DFT results

crystal	space group	system	method	remark	result
Mg$_{3}$Ag$_{2}$Al$_{7}$	R-3m	neutral Al-on-Ag antisite, supercell size: 48 atoms	TPSS	-	density of states within about 0.4 eV of the Fermi level 0.350 states/eV per atom
Fe$_{10}$Si	C2/m	-	DFT (PBEsol)	-	lowest optical phonon at the zone centre (negative if imaginary) 172.0 cm⁻¹
Ca$_{3}$Zn$_{2}$Ge$_{4}$(0 1 0) surface	C2/m	film thickness 8.4 Å	optB88-vdW	-	density of states within about 0.2 eV of the Fermi level 0.351 states/eV per atom
ScZrSnC	P-3m1	neutral vacancy on the Sn sublattice, supercell size: 32 atoms	SOGGA	-	density of states within about 0.4 eV of the Fermi level 0.429 states/eV per atom
chalcopyrite AgGaS$_{2}$	-	Zr incorporated on the Ga sublattice, 25% Zr doping	AM05	doubtful: the moment doesn't fit the electron count, so bands are partly filled on this k-mesh	net spin moment of the cell 0.789 μB; largest spin moment on one atom 0.417 μB
Hf$_{2}$ZrNi$_{2}$Pd$_{2}$As$_{4}$	Fmm2	-	HSE06 hybrid DFT	-	energy of mixing from Hf2ZrNi4As4 and Hf2ZrPd4As4 in the I-42m structure 9.138 meV/atom
IrCoRhAl$_{4}$	Amm2	-	HSE06 hybrid DFT	-	density of states within about 0.4 eV of the Fermi level 0.289 states/eV per atom; shear modulus (Hill average) 85.94 GPa; Young's modulus (Hill average) 222.6 GPa; highest zone-centre vibration of the computed cell 406.6 cm⁻¹; energy of mixing from IrRh2Al4 and IrCo2Al4 in the Cmmm structure 5.103 meV/atom; Poisson's ratio (Hill average) 0.295
V$_{2}$PdAuS$_{4}$	P-3m1	In incorporated on the vanadium sublattice, on 1 of 8 sublattice sites	r2SCAN+rVV10	-	density of states within about 0.4 eV of the Fermi level 0.339 states/eV per atom; spin polarisation near the Fermi level 1.70 %; net spin moment of the cell 2.752 μB; largest spin moment on one atom 1.033 μB
CaMg$_{5}$Ga$_{2}$	Immm	-	SevenNet-0 (machine-learned potential)	doubtful: it relaxed to a cell whose proportions differ from the given one's by over 8%	bulk modulus 35 GPa
TaMnIr2	P4/mmm	Fe substituting for Ir, 1 in 16	DFT (PBEsol)	doubtful: it relaxed to a cell whose proportions differ from the given one's by over 8%	density of states within about 0.4 eV of the Fermi level 0.779 states/eV per atom; spin polarisation near the Fermi level -23.44 %; net spin moment of the cell 13.37 μB; largest spin moment on one atom 2.214 μB
CaAl$_{2}$Se$_{4}$(1 0 0) surface	I422	film thickness 11.2 Å	PET-MAD-S 1.6 (machine-learned potential)	-	surface energy 0.2 J/m²
VMnAl$_{2}$(1 1 0) surface	F-43m	film thickness 16.6 Å	r2SCAN meta-GGA	doubtful	mean distance to the nearest neighbour 2.534 Å; distance between the film's outermost nuclei 15.56 Å; shortest distance between two atoms 2.511 Å
Ni$_{2}$AuIn	P4/mmm	-	WC	doubtful: the average over energy may be far from the value at the Fermi level itself, and can even change the other way	density of states within about 0.4 eV of the Fermi level 0.607 states/eV per atom
Au$_{6}$Cu$_{5}$	Immm	Cd incorporated on the Au sublattice (next to 5 Au and 6 Cu), on 1 of 18 sublattice sites	r2SCAN+SOC	-	density of states within about 0.4 eV of the Fermi level 0.289 states/eV per atom
MgCdPt$_{3}$Si	R3m	-	r2SCAN meta-GGA	-	density 12.71 g/cm³; mean distance to the nearest neighbour 2.575 Å; mean distance from Mg to its 16 nearest neighbours 3.083 Å; mean distance from Cd to its 16 nearest neighbours 3.084 Å
ZrTi$_{2}$N$_{3}$	P-3m1	P incorporated on the N sublattice (site 4 of 4), on 1 of 24 sublattice sites	DFT-LDA	-	density of states within about 0.4 eV of the Fermi level 0.392 states/eV per atom